First-principles data

* ZrCoZn (space group Cmcm): LDA density of states N(E) averaged over approximately EF ± 0.2 eV 0.589 states/eV per atom
* B2 RuAl (space group Pm-3m), -0.75% biaxial strain in the (110) plane: r²SCAN density of states N(E) averaged over approximately EF ± 0.2 eV 0.749 states/eV per atom, average Fermi velocity 5.863 10⁵ m/s, energy relative to the unstrained structure 2.006 meV per atom, mean in-plane stress σ∥ (positive = tensile) -3.338 GPa